DFT results

Calculations on intermetallic TaCo8 in I4/mmm, #139 with r²SCAN yield a computed band gap of 0.00 eV.